First-principles data

Task: estimate the DD-RSH-CAM result for an Al_S center in olivine-type magnesium thioaluminate (4c (0.07, 0.25, 0.77)) (remark: further charges may be stable).
Answer: (0/1−) level relative to the valence band maximum 3.55 eV, (0/1−) level's depth below the conduction band minimum 1.18 eV, (1−/2−) level relative to the valence band maximum 4.06 eV, (1−/2−) level's depth below the conduction band minimum 0.68 eV, (2−/3−) level relative to the valence band maximum 4.06 eV and (2−/3−) level's depth below the conduction band minimum 0.67 eV

Experiment gives TiO2 (phase not stated) a defect level below the conduction band of 0.2 eV (for Nb, donor, impurity ionisation energy) and a defect level below the conduction band of 0.05 eV (for Nb, donor, approximate ionization energy).
Task: estimate the DFT-HSE06 result for Nb on Ti's site in baddeleyite-type TiO2 (P21/c) (remark: further charges may be stable).
Answer: (1+/0) level relative to the valence band maximum 3.49 eV and (1+/0) level's depth below the conduction band minimum 0.35 eV

Q: What does r2SCAN with HSE06 band edges give for a H_i center in AgLa3Se7Si (P63)?
A: The (1+/1−) level relative to the valence band maximum is 1.14 eV and the (1+/1−) level's depth below the conduction band minimum is 1.22 eV.

Task: estimate the r2SCAN with HSE06 band edges result for a Ga_Cu center in CuGaSTe (Cc) (remark: further charges may be stable).
Answer: (2+/0) level relative to the valence band maximum 0.96 eV and (2+/0) level's depth below the conduction band minimum 0.67 eV